Computed values

ion-pair production in the gas phase (e + C₂F₅COF → CF₃⁺ + CF₂CFO⁻ + e), parent molecule: pentafluoropropionyl fluoride; B2GP-PLYP-D3(BJ)//ωB97X-D3(BJ) (remark: not checked against measurements); thermochemical reaction threshold ΔE(0 K) 10.52 eV
gas-phase dissociative ionization e⁻ + Si(OMe)3(O2CH) → Si(OMe)2(O2CH)⁺ + OCH3 + 2 e⁻; r²SCAN-D4//ωB97X-D3(BJ) (remark: not checked against measurements); thermochemical reaction threshold ΔE(0 K) 10.80 eV
gas-phase dissociative electron attachment e⁻ + BMe2I → BMeI⁻ + CH3; r²SCAN-D4//ωB97X-D3(BJ) (remark: not checked against measurements); thermochemical reaction threshold ΔE(0 K) 3.32 eV
gas-phase ion-pair dissociation e⁻ + ZrFCl → ZrF⁺ + Cl⁻ + e⁻; B2GP-PLYP-D3(BJ)//ωB97X-D3(BJ) (remark: not checked against measurements); thermochemical reaction threshold ΔE(0 K) 8.40 eV